HSE06 predicts that MgHgI2 [P63/mmc] has a calculated smallest direct gap of 3.618 eV.

DSH gives BeCdZn2S4 [No. 160] a calculated band gap of 3.41 eV.

r2SCAN predicts that ordered Zr0.5Ti0.5S2 [No. 2] has a highest zone-centre vibration of the computed cell of 402.6 cm⁻¹ and an energy of mixing from TiS2 and ZrS2 in the P21/c structure of 16.10 meV/atom.

PBEsol predicts that In2Ga2NSb3 [No. 25] has a volume of 25.8 Å³/atom.

LDA predicts that GeSb2SeTe3 [No. 160] has a shear modulus (Hill average) of 28.93 GPa, a Young's modulus (Hill average) of 71.54 GPa, an elastic constant C11 of 93.32 GPa, an elastic constant C12 of 24.43 GPa, an elastic constant C13 of 30.22 GPa and an elastic constant C33 of 58.25 GPa.

vdW-DF gives Ga4Si3GeTe4 [No. 8] a volume of 30.4 Å³/atom.

PET-MAD-S 1.6 (machine-learned potential) gives InB3AsSb3 [No. 156] an elastic constant C11 of 157.4 GPa, an elastic constant C12 of 54.67 GPa, an elastic constant C13 of 13.79 GPa, an elastic constant C33 of 39.19 GPa and an elastic constant C44 of -7.46 GPa.

r²SCAN+D3(BJ) predicts that HBiS2 [No. 12] has a mean electronic relative permittivity of 9.432 and a long-wavelength refractive index (mean over directions) of 3.071.